First-principles data

Formula & System & Functional & Shortest Se-N distance (center to ligand) [Å] & Longest Se-N distance (center to ligand) [Å] & N-Se-N angle [degrees] \\
\hline
gaseous Se(NH2)2⁺ & doublet, cation of: diamidoselenium & ωB97X-D3(BJ) & 1.754 & 1.784 & 96 \\
gaseous Se(NMe2)2⁺ & doublet, cation of: bis(dimethylamido)selenium & ωB97X-D3(BJ) & 1.743 & 1.813 & 105 \\